formula & space group & case & method & remark & DFT-RPBE band gap energy E_g [eV] \\
\hline
K3Sc3Zr2O10 & Cmcm & compare: mixture & RPBE & - & 4.20 \\
PdSn4 & Ccce, No. 68 & compare: mixture & RPBE & - & 0.00 \\
Na3AsF6 & C2/m, No. 12 & compare: mixture & RPBE & - & 4.71 \\
ZrSiSb & P4/nmm, No. 129 & compare: mixture & RPBE & - & 0.00 \\
YMgPd2 & Fm-3m, No. 225 & compare: mixture & RPBE & - & 0.00 \\
Li2Pd2Sn & R3m & compare: mixture & RPBE & - & 0.00 \\
K4TeI2 & P4122, No. 91 & compare: mixture & RPBE & - & 1.89 \\
La2Be2TiO7 & P-421m, No. 113 & compare: mixture & RPBE & - & 3.75 \\
Li5DyS4 & R-3m & compare: mixture & RPBE & 4f levels left out & 3.30 \\